ScCo3B (Pm-3m) was studied in HISS, where its density of states within about 0.2 eV of the Fermi level equals 0.374 states/eV per atom, its spin polarisation near the Fermi level equals -51.29 % and its largest spin moment on one atom equals 2.038 μB. Rb5NaC2O6F2 (Pm) was studied in HISS+SOC, where its mean electron effective mass equals 0.62 m_e.